Within PET-OMat-S (machine-learned potential), tetragonal PbSeSnTe in #123 ((001)-plane biaxial strain: -1%) is found to have an energy relative to the unstrained cell of 2.314 meV/atom and a mean in-plane stress, positive in tension of -1.201 GPa.